Relaxed structures from a DFT study of Cu on Zn's site at the perfect screw dislocation in ZnSe (F-43m)

They can include metastable forms and reference structures, such as a clean host or a free molecule. Learned potentials proposed many of the starting structures, and made any amorphous part.

The defect in the dipole's cell (CuSe288Zn287, charge +1), relaxed in r2SCAN:
576
Lattice="21.2817 -19.6264 2.0022 20.5827 19.6264 -2.0039 0 0 16.0278" pbc="T T T"
Zn 30.061 10.238 -0.97
Se 13.794 9.33 -0.799
Se 27.728 9.466 -0.76
Zn 13.809 6.875 -0.689
Se 25.414 6.193 -0.566
Se 20.757 9.397 -0.56
Zn 16.106 10.154 -0.639
Zn 23.063 10.241 -0.596
Se 16.106 12.609 -0.632
Zn 25.375 13.525 -0.627
Se 18.458 6.096 -0.523
Zn 20.758 6.945 -0.498
Se 23.063 12.693 -0.538
Zn 18.411 13.446 -0.524
Se 18.396 15.901 -0.382
Zn 20.695 16.749 -0.352
Zn 18.478 3.643 -0.346
Se 20.607 19.199 -0.092
Zn 23.21 0.441 0.029
Zn 33.967 0.392 0.02
Se 20.944 -0.429 0.052
Se 27.789 -0.389 0.055
Zn 16.342 0.347 0.054
Se 14.082 -0.511 0.156
Zn 21.029 -2.877 0.327
Se 31.724 -0.691 0.321
Se 5.662 2.917 0.31
Se 25.689 -3.646 0.434
Zn 35.984 3.636 0.426
Zn 14.105 -2.929 0.537
Zn 28.018 -2.903 0.506
Se 33.667 2.779 0.608
Zn 7.933 3.792 0.588
Se 7.964 6.218 0.719
Se 30.406 -6.957 0.814
Zn 11.805 -6.167 0.905
Se 11.8 -3.732 0.935
Zn 31.256 6.943 0.875
Se 10.298 9.376 0.968
Se 31.233 9.389 0.995
Zn 32.768 -6.306 1.135
Zn 10.312 6.923 1.066
Se 9.469 -6.938 1.157
Se 32.825 -3.892 1.157
Se 28.912 6.206 1.193
Zn 12.639 10.109 1.203
Se 12.677 2.723 1.317
Zn 28.865 3.791 1.265
Se 14.969 6.046 1.35
Zn 26.551 10.277 1.265
Zn 7.103 -2.855 1.431
Zn 24.232 6.997 1.44
Se 17.273 9.348 1.38
Se 24.24 9.444 1.399
Zn 19.58 10.191 1.441
Se 26.555 12.726 1.352
Zn 14.953 13.38 1.383
Se 4.773 -3.645 1.544
Zn 35.071 -3.025 1.529
Zn 14.979 3.58 1.526
Se 21.936 6.146 1.515
Zn 17.275 6.891 1.462
Se 19.579 12.647 1.479
Zn 21.885 13.489 1.48
Se 26.605 2.917 1.601
Se 21.863 15.943 1.634
Se 19.667 2.836 1.689
Zn 21.951 3.698 1.686
Se 6.887 -0.38 1.822
Se 35.15 -0.547 1.9
Zn 2.304 0.437 1.913
Zn 19.781 0.395 2.03
Zn 37.398 0.374 1.967
Zn 26.617 0.492 2.019
Se 17.511 -0.47 2.082
Se 24.378 -0.398 2.066
Zn 12.786 0.286 2.065
Se 20.029 -16.79 2.266
Zn 22.323 -15.932 2.259
Zn 8.993 0.63 2.25
Zn 4.493 3.743 2.328
Se 22.292 -13.485 2.441
Se 22.207 -3.684 2.354
Zn 17.564 -2.914 2.364
Zn 24.505 -2.851 2.402
Se 37.155 2.798 2.382
Zn 17.654 -12.714 2.502
Zn 24.594 -12.639 2.505
Zn 19.942 -9.427 2.531
Se 19.931 -6.977 2.51
Zn 22.235 -6.139 2.5
Se 15.274 -3.76 2.533
Se 15.337 -13.545 2.616
Se 17.633 -10.266 2.599
Se 24.587 -10.19 2.564
Se 26.894 -6.915 2.621
Zn 15.285 -6.2 2.633
Se 29.223 -3.686 2.607
Se 9.142 3.003 2.616
Zn 26.9 -9.368 2.693
Zn 32.503 3.647 2.703
Zn 12.98 -9.447 2.8
Zn 29.228 -6.156 2.779
Se 31.735 -0.672 2.845
Se 32.423 6.087 2.836
Se 12.969 -7.005 2.879
Zn 10.649 -2.853 2.966
Zn 30.059 10.234 3.035
Zn 31.595 -3.199 3.079
Se 11.479 6.079 3.119
Se 33.931 -7.077 3.172
Zn 8.301 -6.093 3.2
Se 10.779 -0.455 3.224
Se 30.108 2.975 3.235
Zn 11.524 3.62 3.227
Zn 27.717 7.013 3.224
Se 13.8 9.315 3.237
Se 27.729 9.454 3.24
Zn 13.81 6.862 3.331
Se 8.304 -3.633 3.376
Se 25.416 6.183 3.434
Se 20.755 9.398 3.448
Zn 16.113 10.141 3.381
Zn 23.061 10.242 3.411
Se 16.113 12.594 3.401
Zn 25.373 13.526 3.381
Se 36.253 -3.796 3.522
Zn 29.844 0.642 3.54
Se 18.456 6.096 3.486
Zn 20.755 6.946 3.51
Se 23.06 12.694 3.47
Zn 18.416 13.439 3.494
Zn 3.585 -2.846 3.583
Se 16.186 2.782 3.584
Zn 25.412 3.745 3.597
Se 18.4 15.892 3.648
Zn 38.538 -2.926 3.651
Se 23.136 2.879 3.705
Zn 18.476 3.644 3.662
Zn 20.696 16.746 3.667
Se 38.497 -0.478 3.948
Se 3.462 -0.394 3.887
Zn 33.986 0.347 3.879
Zn 5.72 0.499 3.877
Se 20.619 19.195 3.939
Zn 23.22 0.44 4.042
Zn 40.767 0.399 3.958
Se 20.95 -0.429 4.058
Se 27.815 -0.415 4.077
Zn 16.339 0.348 4.062
Se 23.491 -16.749 4.242
Se 14.079 -0.511 4.164
Zn 18.872 -15.967 4.306
Zn 21.029 -2.877 4.336
Se 5.664 2.92 4.319
Se 18.737 -3.726 4.378
Se 25.704 -3.65 4.437
Zn 35.95 3.598 4.434
Se 18.822 -13.522 4.487
Se 25.765 -13.441 4.511
Zn 21.127 -12.676 4.456
Se 21.112 -10.227 4.532
Se 23.412 -6.934 4.517
Zn 18.759 -6.175 4.512
Zn 14.104 -2.929 4.545
Zn 16.463 -9.46 4.618
Zn 23.419 -9.388 4.561
Se 16.454 -7.014 4.626
Zn 25.723 -6.113 4.602
Zn 28.036 -2.906 4.556
Se 33.634 2.71 4.606
Zn 7.935 3.797 4.596
Zn 14.172 -12.725 4.655
Zn 28.07 -12.609 4.705
Se 28.074 -10.165 4.718
Se 7.967 6.224 4.728
Se 14.144 -10.28 4.777
Se 30.404 -6.958 4.833
Zn 30.412 -9.416 4.939
Zn 11.803 -6.168 4.912
Se 11.798 -3.733 4.942
Zn 31.246 6.943 4.887
Se 10.298 9.387 4.98
Se 31.231 9.39 5.002
Zn 32.748 -6.243 5.128
Se 32.758 -3.792 5.147
Zn 10.315 6.931 5.075
Se 9.468 -6.942 5.162
Se 28.906 6.202 5.198
Zn 12.629 10.153 5.206
Se 12.678 2.725 5.327
Zn 28.856 3.78 5.3
Zn 26.553 10.273 5.265
Zn 7.101 -2.853 5.439
Se 14.97 6.047 5.37
Zn 24.235 6.992 5.441
Se 17.277 9.345 5.401
Se 24.242 9.44 5.401
Se 26.556 12.723 5.355
Zn 14.939 13.408 5.39
Zn 35.071 -2.97 5.496
Zn 14.979 3.58 5.539
Se 21.938 6.143 5.518
Zn 17.278 6.889 5.475
Zn 19.583 10.189 5.454
Se 19.58 12.644 5.497
Zn 21.885 13.487 5.492
Se 4.771 -3.643 5.554
Se 26.596 2.907 5.604
Se 19.668 2.834 5.693
Zn 21.953 3.696 5.688
Se 21.861 15.941 5.652
Se 6.886 -0.378 5.833
Se 35.058 -0.536 5.863
Zn 2.312 0.438 5.93
Zn 37.322 0.348 5.961
Zn 19.78 0.394 6.033
Se 17.51 -0.472 6.086
Se 24.397 -0.399 6.069
Zn 12.785 0.288 6.073
Zn 26.649 0.489 6.051
Se 20.039 -16.788 6.28
Zn 22.33 -15.927 6.27
Zn 8.991 0.635 6.261
Zn 4.496 3.747 6.336
Se 22.296 -13.481 6.45
Se 22.212 -3.685 6.359
Zn 17.563 -2.916 6.37
Zn 24.512 -2.851 6.407
Se 37.135 2.782 6.389
Zn 17.643 -12.726 6.511
Zn 24.598 -12.633 6.514
Zn 19.938 -9.432 6.54
Se 19.93 -6.98 6.517
Zn 22.235 -6.139 6.508
Se 15.273 -3.761 6.54
Se 15.328 -13.573 6.623
Se 17.628 -10.276 6.607
Se 24.593 -10.184 6.572
Se 26.904 -6.902 6.63
Zn 15.284 -6.201 6.64
Se 29.237 -3.647 6.626
Se 9.143 3.008 6.625
Zn 26.905 -9.356 6.701
Se 31.71 -0.479 6.664
Zn 32.449 3.636 6.734
Zn 12.978 -9.448 6.808
Zn 29.235 -6.118 6.798
Se 32.418 6.085 6.837
Se 12.968 -7.005 6.886
Zn 10.649 -2.852 6.973
Zn 30.058 10.238 7.041
Zn 31.563 -2.875 7.078
Se 11.48 6.089 7.127
Se 33.905 -7.021 7.169
Zn 8.301 -6.094 7.205
Se 10.777 -0.454 7.232
Zn 11.526 3.629 7.235
Zn 27.715 7.021 7.226
Se 13.788 9.35 7.243
Se 27.727 9.46 7.244
Se 30.07 3.001 7.277
Zn 13.806 6.89 7.338
Se 8.305 -3.633 7.381
Se 25.415 6.182 7.437
Zn 16.105 10.16 7.388
Zn 23.067 10.237 7.417
Se 16.096 12.614 7.409
Zn 25.378 13.522 7.386
Se 36.203 -3.769 7.523
Se 18.462 6.093 7.495
Zn 20.762 6.941 7.517
Se 20.762 9.393 7.456
Se 23.067 12.689 7.476
Zn 18.403 13.447 7.503
Zn 3.583 -2.846 7.594
Zn 29.897 0.631 7.592
Se 16.191 2.779 7.591
Zn 25.407 3.743 7.599
Zn 38.5 -2.925 7.659
Se 23.132 2.876 7.708
Zn 18.48 3.64 7.669
Se 18.374 15.9 7.656
Zn 20.675 16.747 7.674
Se 38.452 -0.476 7.947
Se 3.46 -0.395 7.906
Zn 33.715 0.294 7.886
Zn 5.717 0.5 7.889
Zn 23.217 0.436 8.037
Zn 40.731 0.393 7.966
Se 20.586 19.195 7.951
Se 20.947 -0.432 8.06
Se 27.822 -0.387 8.107
Zn 16.341 0.345 8.069
Se 14.08 -0.511 8.17
Se 23.495 -16.748 8.253
Zn 18.852 -15.978 8.311
Zn 21.031 -2.879 8.34
Se 5.665 2.923 8.328
Se 18.738 -3.728 8.383
Se 25.704 -3.645 8.445
Zn 35.924 3.593 8.436
Se 18.816 -13.53 8.494
Se 25.769 -13.437 8.519
Zn 21.122 -12.68 8.463
Se 21.111 -10.23 8.539
Se 23.413 -6.934 8.524
Zn 18.758 -6.177 8.519
Zn 16.461 -9.463 8.625
Zn 23.419 -9.388 8.568
Se 16.453 -7.016 8.632
Zn 25.724 -6.107 8.611
Zn 14.104 -2.929 8.551
Zn 28.028 -2.869 8.57
Se 33.612 2.721 8.622
Zn 7.935 3.803 8.604
Zn 14.166 -12.732 8.659
Zn 28.072 -12.601 8.713
Se 28.076 -10.157 8.726
Se 7.969 6.231 8.735
Se 14.143 -10.285 8.782
Se 30.399 -6.936 8.843
Zn 30.41 -9.394 8.948
Zn 11.803 -6.166 8.919
Se 11.798 -3.732 8.948
Zn 31.244 6.949 8.888
Se 10.297 9.404 8.987
Se 31.231 9.396 9.007
Zn 32.728 -6.159 9.126
Se 32.703 -3.709 9.127
Zn 10.316 6.946 9.082
Se 9.468 -6.938 9.168
Se 28.897 6.234 9.211
Zn 12.617 10.209 9.211
Se 12.68 2.726 9.332
Zn 28.835 3.816 9.299
Zn 26.555 10.273 9.274
Zn 7.105 -2.854 9.445
Se 14.974 6.049 9.365
Zn 24.239 6.991 9.448
Se 17.28 9.349 9.398
Se 24.245 9.439 9.41
Se 26.559 12.723 9.363
Zn 14.915 13.44 9.395
Zn 35.015 -2.93 9.509
Zn 14.981 3.582 9.541
Se 21.942 6.141 9.527
Zn 17.28 6.892 9.478
Zn 19.586 10.189 9.457
Se 19.583 12.644 9.495
Zn 21.889 13.485 9.493
Se 4.776 -3.647 9.559
Se 26.582 2.923 9.614
Se 21.864 15.938 9.647
Se 19.67 2.832 9.702
Zn 21.956 3.693 9.696
Se 34.98 -0.491 9.842
Se 6.891 -0.379 9.838
Zn 2.286 0.434 9.94
Zn 19.782 0.392 10.038
Zn 37.259 0.351 9.952
Zn 26.618 0.501 10.047
Se 17.512 -0.473 10.093
Se 24.375 -0.399 10.072
Zn 12.787 0.288 10.08
Se 20.029 -16.792 10.284
Zn 22.322 -15.93 10.275
Zn 8.995 0.635 10.264
Zn 4.49 3.746 10.343
Se 22.209 -3.686 10.365
Zn 17.564 -2.916 10.376
Zn 24.509 -2.85 10.413
Se 37.127 2.79 10.389
Se 22.294 -13.483 10.455
Zn 17.637 -12.729 10.517
Zn 24.596 -12.633 10.521
Zn 19.936 -9.433 10.546
Se 19.93 -6.981 10.523
Zn 22.234 -6.14 10.515
Se 15.274 -3.761 10.546
Se 15.323 -13.574 10.628
Se 17.627 -10.277 10.613
Se 24.593 -10.183 10.579
Se 26.902 -6.897 10.639
Zn 15.285 -6.201 10.646
Se 29.228 -3.629 10.638
Se 9.144 3.008 10.63
Zn 26.905 -9.35 10.71
Zn 32.451 3.647 10.705
Zn 12.979 -9.446 10.813
Zn 29.229 -6.094 10.808
Se 32.415 6.097 10.843
Se 12.969 -7.003 10.891
Se 31.674 -0.465 10.919
Zn 10.651 -2.85 10.98
Zn 30.061 10.239 11.05
Zn 31.563 -2.875 11.146
Se 11.482 6.088 11.129
Se 33.872 -6.955 11.181
Zn 8.303 -6.093 11.212
Se 10.78 -0.453 11.239
Zn 11.527 3.628 11.239
Zn 27.716 7.031 11.244
Se 13.796 9.342 11.219
Se 30.06 3.035 11.267
Zn 13.808 6.885 11.332
Se 27.728 9.469 11.258
Se 8.307 -3.633 11.389
Zn 16.107 10.164 11.384
Zn 23.068 10.237 11.423
Se 16.101 12.618 11.393
Zn 25.378 13.522 11.392
Se 36.163 -3.733 11.534
Se 18.462 6.094 11.499
Se 25.416 6.192 11.451
Zn 20.763 6.942 11.522
Se 20.762 9.394 11.461
Se 23.067 12.69 11.482
Zn 18.408 13.448 11.498
Zn 3.586 -2.849 11.595
Zn 29.806 0.688 11.612
Se 16.191 2.78 11.596
Zn 25.403 3.754 11.608
Se 18.387 15.902 11.639
Zn 38.469 -2.914 11.668
Se 23.131 2.878 11.721
Zn 18.481 3.641 11.675
Zn 20.686 16.745 11.669
Se 3.461 -0.398 11.902
Zn 33.726 0.341 11.906
Zn 5.719 0.498 11.89
Se 20.598 19.194 11.93
Se 38.383 -0.464 11.962
Zn 23.213 0.437 12.046
Zn 40.681 0.388 11.977
Se 20.944 -0.431 12.069
Se 27.769 -0.393 12.1
Zn 16.343 0.346 12.075
Se 14.082 -0.511 12.177
Se 23.488 -16.75 12.258
Zn 18.845 -15.977 12.313
Zn 21.029 -2.879 12.346
Se 5.663 2.919 12.332
Se 18.737 -3.728 12.39
Zn 35.943 3.617 12.434
Se 18.814 -13.529 12.499
Se 25.768 -13.438 12.525
Zn 21.121 -12.681 12.468
Se 21.111 -10.231 12.546
Se 23.412 -6.934 12.531
Zn 18.758 -6.177 12.524
Se 25.698 -3.644 12.452
Zn 16.462 -9.461 12.63
Zn 23.418 -9.388 12.575
Se 16.453 -7.015 12.639
Zn 25.722 -6.103 12.621
Zn 14.106 -2.929 12.558
Zn 28.034 -2.887 12.607
Se 33.628 2.761 12.612
Zn 7.934 3.797 12.608
Zn 14.163 -12.727 12.66
Zn 28.072 -12.597 12.72
Se 28.08 -10.151 12.733
Se 7.967 6.224 12.739
Se 14.143 -10.28 12.788
Se 30.402 -6.916 12.85
Zn 11.805 -6.165 12.925
Zn 31.251 6.949 12.895
Zn 30.412 -9.375 12.956
Se 11.8 -3.731 12.955
Se 10.3 9.39 12.986
Se 31.233 9.396 13.017
Zn 10.314 6.934 13.085
Se 9.47 -6.937 13.177
Zn 32.707 -6.063 13.159
Se 28.903 6.232 13.228
Zn 12.631 10.163 13.193
Se 32.636 -3.61 13.257
Se 12.679 2.724 13.337
Zn 28.835 3.814 13.287
Zn 26.554 10.278 13.286
Se 14.972 6.048 13.366
Se 17.276 9.35 13.398
Se 24.243 9.443 13.42
Se 26.557 12.727 13.373
Zn 14.931 13.426 13.388
Zn 7.104 -2.855 13.451
Zn 34.959 -2.942 13.54
Zn 14.98 3.582 13.545
Se 21.94 6.144 13.536
Zn 17.278 6.892 13.481
Zn 24.236 6.996 13.459
Zn 19.583 10.191 13.46
Se 19.581 12.646 13.497
Zn 21.887 13.487 13.498
Se 4.776 -3.647 13.563
Se 26.585 2.937 13.627
Se 21.864 15.941 13.65
Se 19.67 2.834 13.71
Zn 21.955 3.696 13.706
Se 6.89 -0.38 13.842
Se 34.876 -0.472 13.919
Zn 2.296 0.435 13.934
Zn 19.781 0.394 14.048
Zn 37.201 0.36 13.985
Zn 26.607 0.519 14.035
Se 17.511 -0.472 14.101
Se 24.37 -0.395 14.087
Zn 12.788 0.287 14.085
Se 20.019 -16.794 14.288
Zn 22.315 -15.934 14.28
Zn 8.995 0.631 14.269
Zn 4.49 3.741 14.347
Se 22.206 -3.685 14.373
Zn 17.565 -2.915 14.383
Zn 24.504 -2.849 14.414
Se 37.125 2.8 14.396
Se 22.292 -13.486 14.461
Zn 17.644 -12.721 14.522
Zn 24.594 -12.634 14.526
Se 19.929 -6.979 14.53
Zn 22.233 -6.139 14.52
Se 15.328 -13.557 14.632
Se 17.63 -10.272 14.619
Se 24.595 -10.183 14.585
Zn 19.939 -9.431 14.552
Se 26.912 -6.892 14.645
Se 15.274 -3.76 14.553
Se 29.287 -3.59 14.641
Se 9.143 3.004 14.636
Zn 26.907 -9.346 14.715
Zn 15.286 -6.2 14.652
Zn 32.519 3.65 14.698
Zn 12.98 -9.445 14.819
Zn 29.234 -6.046 14.803
Se 12.97 -7.002 14.899
Se 32.425 6.093 14.852
Zn 10.651 -2.852 14.987
Se 33.907 -7.015 15.137
Se 11.48 6.082 15.135
Zn 8.303 -6.093 15.221
Se 10.78 -0.454 15.245
Se 30.121 2.989 15.23
Zn 11.525 3.623 15.246
Cu 31.587 -2.917 15.334
Zn 27.713 7.029 15.252
Se 8.307 -3.632 15.396
Se 36.21 -3.746 15.507
Zn 3.587 -2.848 15.6
Se 16.189 2.781 15.602
Zn 25.405 3.756 15.626
Zn 38.508 -2.915 15.658
Se 23.133 2.881 15.731
Se 38.442 -0.462 15.925
Se 3.461 -0.397 15.904
Zn 5.719 0.496 15.895
Zn 29.848 0.739 15.864
Zn 40.728 0.397 15.958
Se 23.487 -16.752 16.262
Zn 18.851 -15.979 16.32
Se 18.737 -3.726 16.398
Se 18.815 -13.529 16.505
Se 25.763 -13.443 16.53
Zn 21.122 -12.681 16.474
Se 23.41 -6.935 16.537
Zn 18.759 -6.174 16.532
Se 21.111 -10.231 16.552
Zn 16.464 -9.458 16.637
Zn 23.418 -9.39 16.579
Se 16.454 -7.012 16.646
Zn 25.721 -6.111 16.617
Zn 14.173 -12.721 16.668
Zn 28.068 -12.61 16.725
Se 28.072 -10.168 16.738
Se 14.145 -10.276 16.796
Zn 30.406 -9.409 16.955
